Computed values

YLaB12 (P4/mmm) was studied in r2SCAN, where its La 5d orbital occupancy per atom equals 1.6, its occupied La 5d band centre relative to EF equals -4.97 eV, its La 4f orbital occupancy per atom equals 0.3, its occupied La 4f band centre relative to EF equals -2.67 eV, its Y 4d orbital occupancy per atom equals 1.6 and its occupied Y 4d band centre relative to EF equals -4.47 eV. InTi2Hf (P4/mmm) was studied in r2SCAN, where its shear modulus of elasticity equals 58.0 GPa, its modulus of elasticity in tension equals 146 GPa, its lateral contraction ratio ν equals 0.26, its density equals 8.32 g/cm³, its incompressibility K equals 102 GPa and its universal anisotropy index A^U equals 1.1. Within r2SCAN, Sc3Mg3PdGe2 (P-62m) is found to have an average interband dielectric loss factor ε″ over the 800–2500 nm band of 28. YPt4In6 (I-42m) was studied in r2SCAN, where its imaginary part of the interband dielectric function at 0.5 eV equals 8.5, its imaginary part of the interband dielectric function at 0.75 eV equals 13, its imaginary part of the interband dielectric function at 1 eV equals 14, its imaginary part of the interband dielectric function at 1.25 eV equals 24, its imaginary part of the interband dielectric function at 1.5 eV equals 24 and its imaginary part of the interband dielectric function at 2 eV equals 19. Within r2SCAN, CoFeP (P-62m) is found to have an atomic volume of 10.8 Å^3/atom. MgZnPo2 (I-42d) was studied in r²SCAN + spin-orbit coupling, where its valence-band spin splitting Δv equals 0.00 meV, its conduction band spin-splitting energy equals 0.00 meV and its coefficient α of the linear-in-k spin splitting in the conduction band equals 0.07 eV Å. Within r2SCAN, Au4SiP8 (I41/a) is found to have a B/G of 1.72, a longitudinal sound velocity of 4.40 km/s, a transverse wave speed cT of 2.52 km/s, an average acoustic velocity of 2.80 km/s, a θD of 312 K and a minimum lattice thermal conductivity κ_min of 0.74 W/(m·K). Within r2SCAN, manganese monoboride (MnB) (I4_1/amd) is found to have a plasma frequency of 3.37 eV, an rms electron group velocity at EF of 3.63 ×10⁵ m/s, a figure of merit ρ0λ of 16.3 ×10⁻¹⁶ Ω m², a smallest intraband plasma frequency of 3.01 eV, a highest plasma frequency ωp in any direction of 3.54 eV and a ρλ along the most favorable axis of 14.8 ×10⁻¹⁶ Ω m². SnPdMg2 (P6_3/mmc) was studied in r2SCAN, where its average QTAIM charge of Mg equals 1.51 e, its average QTAIM charge of Pd equals -2.42 e and its average QTAIM charge of Sn equals -0.60 e. Within r²SCAN+rVV10, Mo6CaTe6 (P-6) is found to have a stiffness coefficient c11 of 57.4 GPa, a stiffness coefficient c12 of 26.8 GPa, a stiffness coefficient c13 of 24.6 GPa, a stiffness coefficient c33 of 219 GPa and a stiffness coefficient c44 of 27.2 GPa. Within r2SCAN, Sn6Mg5Ca (Immm) is found to have a Sn 5s orbital occupancy per atom of 1.7, an occupied Sn 5s band centre relative to EF of -7.20 eV, a Sn 5p orbital occupancy per atom of 3.3 and an occupied Sn 5p band centre relative to EF of -2.86 eV. Within r²SCAN+rVV10, GaSc6Te5 (C2/m) is found to have a stiffness coefficient c46 of 15.1 GPa. Within HSE06, RbSiH (P21/m) is found to have a theoretical bandgap energy of 1.32 eV. Within r²SCAN+U, FeCuPb2Sr2O6 (Pmc2_1) is found to have a B/G of 2.34, a longitudinal sound velocity of 4.11 km/s, a transverse wave speed cT of 2.14 km/s, an average acoustic velocity of 2.40 km/s, a θD of 286 K and a minimum lattice thermal conductivity κ_min of 0.75 W/(m·K). C20H10Br2N2 (C2/c) was studied in HSE06, where its theoretical minimum direct band gap equals 2.35 eV and its theoretical band gap with SOC equals 2.35 eV. Within r2SCAN, Cu2Au5Al2 (P1) is found to have a formation enthalpy of -0.20 eV/atom. Within r2SCAN, Ir2BaAsP (I4mm) is found to have an average volume of barium atoms by Bader partitioning of 25.9 Å3, an average volume of iridium atoms by Bader partitioning of 19.4 Å3, an average volume of arsenic atoms by Bader partitioning of 21.1 Å3 and an average volume of phosphorus atoms by Bader partitioning of 18.0 Å3. Within r²SCAN shifted to the HSE06 gap, MgBiBaF7 (P2_1/c) is found to have a n (λ = 589 nm, E at 16° to a) of 1.61, an index of refraction at 589 nm for light polarized 20° from the c-axis of 1.63 and a nb(589 nm) of 1.64. Au2CoLa7 (C2/c) was studied in r2SCAN, where its ρλ figure of merit along the worst transport axis equals 41.4 ×10⁻¹⁶ Ω m². Within r2SCAN, full-Heusler GaVRu2 is found to have an average volume of ruthenium atoms by Bader partitioning of 16.6 Å3, an average volume of vanadium atoms by Bader partitioning of 9.1 Å3 and an average volume of gallium atoms by Bader partitioning of 11.1 Å3. Within r2SCAN, Pt4PdBa8 (Cm) is found to have a formation enthalpy of -0.69 eV/atom. Within r2SCAN, U3Si (I4/mcm) is found to have a ρλ figure of merit along the worst transport axis of 12.9 ×10⁻¹⁶ Ω m² and a spin polarization of the current of -33 %. Within r2SCAN, IrY3 (Pnma) is found to have an abs. cross section per particle volume (small sphere in water, 400–700 nm) of 18 μm²/μm³ and an abs. cross section per particle volume (small sphere in water, 700–1350 nm) of 6.6 μm²/μm³. Within r²SCAN + spin-orbit coupling, FrCl4F (C2/m) is found to have a valence-band spin splitting Δv of 0.00 meV, a spin-splitting parameter α of the valence band of 0.00 eV Å, a conduction band spin-splitting energy of 0.00 meV and a coefficient α of the linear-in-k spin splitting in the conduction band of 0.00 eV Å. Sc4Zn3Si (R-3m) was studied in r2SCAN, where its ε1 at 633 nm equals 2.5 and its ε2 at 633 nm equals 21. rock salt scandium antimonide (Fm-3m) was studied in r²SCAN+rVV10, where its abs. cross section per particle volume (small sphere in water, 400–700 nm) equals 13 μm²/μm³ and its abs. cross section per particle volume (small sphere in water, 700–1350 nm) equals 4.4 μm²/μm³. Pd2CoTi3 (P4/mmm) was studied in r2SCAN, where its density of states at the Fermi energy equals 0.84 per eV per atom. NpCd2CaO6 (R3) was studied in r2SCAN, where its DOS effective mass md* of the conduction band equals 5.6 m_e, its Nc at 300 K equals 3.3e+20 cm⁻³, its energy offset of the next same-spin conduction band equals 0.08 eV, its E_CBM(opposite spin) − E_CBM equals 0.11 eV, its valence band DOS mass equals 37 m_e and its effective density of states in the valence band at 300 K equals 5.7e+21 cm⁻³. Within r2SCAN, Ni7Lu3B2 (P6_3/mmc) is found to have an imaginary part of the interband dielectric function at 3 eV of 12 and an imaginary part of the interband dielectric function at 5 eV of 7.5. Within r²SCAN shifted to the HSE06 gap, Yb2Si5N8 (Cc) is found to have a refractive index (589 nm, nearly ⊥ bc plane) of 2.24, an index of refraction at 589 nm for light polarized 8° from the c-axis of 2.32 and a nb(589 nm) of 2.32. Within HSE06, RuNiLaBaO6 (I-4) is found to have a theoretical minimum direct band gap of 2.58 eV. NiMg2Si (P6_3/mmc) was studied in r2SCAN, where its unscreened plasma energy of the conduction electrons equals 4.93 eV, its lowest unscreened intraband plasma energy over electric-field directions equals 3.21 eV, its energy of the lowest-lying plasmon equals 15.55 eV, its opaque-surface solar absorptance α_sol equals 47 %, its T_vis of a 10 nm film equals 24 % and its spectral width of the hyperbolic regime equals 0.23 eV.